First-principles data

polar orthorhombic (Pca21) ZrO2 with Sn on 6.25% of the cation sites, (111) film at +2% biaxial strain, one quasi-random Zr30Sn2O64 cell / r²SCAN+rVV10 / mean Born effective charge of Sn: 4.52 e / mean Born effective charge of Zr: 5.36 e / mean Born effective charge of O: -2.65 e